r²SCAN+rVV10 gives HgPdS2 (P21/c) an energy of formation of -0.3 eV/atom.